Calculated properties

zinc-blende PbTe (space group F-43m) by BLYP → largest normal-mode wavenumber at the simulation cell's Brillouin-zone center 93.85 cm^-1
BiSb₃S₄Te₂ (space group Cm), -1% strain applied along the [010] axis by HISS → theoretical energy gap 1.06 eV